Calculated properties

At the r2SCAN level, an In atom (bonded to 5 O; 2.58 Å from the defect) at interstitial H (charge -1; as a hydroxyl; nearest metals Ga at 2.5 Å, In at 2.6 Å, In at 2.8 Å, In at 2.8 Å and In at 3.1 Å) in amorphous InGaZnO₄ with a low mass density of 5.24 g cm⁻³ (remark: not checked against measurements; a learned potential made the glass; metals trap two of the electrons, and in HSE06 such forms are almost never as stable as charge +1; without the cell's charged background, about 0.2 eV higher per unit of positive charge; with the core hole its sign may differ) shows an initial-state contribution to the In 1s binding energy shift from the average over In atoms in the defect-free film of 0.24 eV and an initial-state In 1s core-level binding energy shift relative to the same atom in the defect-free structure of -0.13 eV.